Computed values

Task: estimate the DFT (PBEsol) result for monoclinic W3Ta2MoAl2 (space group Pm).
Answer: ΔH_f -0.2 eV atom⁻¹

Q: What does LMBJ give for montroydite (HgO) ((010)-plane biaxial strain: -0.8%) (remark: doubtful)?
A: The directionally averaged hole effective mass (harmonic mean) is 1.526 m0.

Q: What does DFT (LDA) give for Ba2TiSnO6 (space group P4/mmm)?
A: The atomic volume is 13 Å^3/atom.

Task: estimate the PET-MAD-S 1.6 (machine-learned potential) result for Ba6CdAu (space group I4/mmm).
Answer: lowest optical-branch frequency at the BZ center (negative for an imaginary mode) 32.21 cm^-1

Q: What does MACE-MPA-0 (machine-learned potential) give for tetragonal Mg2ZrCu4Ge (space group P4/mmm)?
A: The arithmetic mean of the Voigt and Reuss shear moduli is 35.22 GPa, the Hill-averaged Young's modulus is 93.48 GPa, the C11 is 149.4 GPa, the C12 is 34.13 GPa, the C13 is 83.11 GPa and the C33 is 113.4 GPa.

Q: What does DFT (PBEsol) give for LaRuGe3 (space group I4mm)?
A: The density of states N(E) averaged over approximately E_F ± 0.2 eV is 0.384 states/eV per atom.

Task: estimate the MACE-MPA-0 (machine-learned potential) result for rhombohedral Ca2TaHfO6 (space group R3) (remark: without LO-TO splitting).
Answer: maximum zone-center phonon frequency (no LO-TO splitting) 658 cm^-1

Q: What does PBE0 give for hexagonal CaMgGe (space group P-62m) (uniaxially strained by +2.4% along [0001], zero transverse strain) (remark: doubtful: the run may have ended in a false, metastable or unconverged electronic or spin state)?
A: The E_onset (α = 10 μm⁻¹) is 1.942 eV, the 589 nm reflectivity is 55.16 %, the refractive index at 589 nm is 6.462, the imaginary part of the refractive index at 589 nm is 1.402, the refractive index at 193 nm is 1.051 and the imaginary part of the refractive index at 193 nm is 2.004.